DFT results

The (001) surface of TiW2 (I4/mmm) (19.0 Å film) was studied in PBEsol, where its surface energy equals 4.56 J/m².
The (0001) surface of Fe6Co (R-3m) (11.3 Å film) was studied in MEAM (force field), where its surface energy equals 2.63 J/m².
Within r2SCAN+rVV10, the (101̄0) facet of Mg₃NiIn₃Ge₂ (No. 189) (12.5 Å slab) is found to have a surface energy of 0.77 J/m².
The (100) facet of MnFeHfSi₂ (No. 119) (5.5 Å slab) was studied in SevenNet-l3i5 (machine-learned potential), where its surface energy equals 2.34 J/m².